Computed values

With TASK, we obtain for an O-vacancy defect near the Hf<sub>0.5</sub>Zr<sub>0.5</sub>O<sub>2</sub>(100) (orthorhombic)/Al<sub>2</sub>O<sub>3</sub> (amorphous) interface (0.1 Å into the orthorhombic Hf0.5Zr0.5O2 from interface 2, at a site bonded to 1 Al + 1 Hf + 1 Zr) (remark: one site in one model; shallow levels aren't counted) a favored charge state at E<sub>F</sub> = E<sub>V</sub> of orthorhombic Hf<sub>0.5</sub>Zr<sub>0.5</sub>O<sub>2</sub> of 2 e and a thermodynamically stable charge state at E<sub>F</sub> = E<sub>CBM</sub> of orthorhombic Hf<sub>0.5</sub>Zr<sub>0.5</sub>O<sub>2</sub> of 0.00 e. Calculations on an O vacancy with added 2 H near the interface of orthorhombic Hf0.5Zr0.5O2(100) on amorphous SiO2 (0.6 Å into the amorphous SiO2 from interface 1) with HISS (remark: one site in one model; shallow levels aren't counted; the passivant doesn't stay bonded at the defect; includes a wider rearrangement of the stack) yield a favored charge state at E<sub>F</sub> = E<sub>V</sub> of orthorhombic Hf<sub>0.5</sub>Zr<sub>0.5</sub>O<sub>2</sub> of 4 e and a thermodynamically stable charge state at E<sub>F</sub> = E<sub>CBM</sub> of orthorhombic Hf<sub>0.5</sub>Zr<sub>0.5</sub>O<sub>2</sub> of 0.00 e.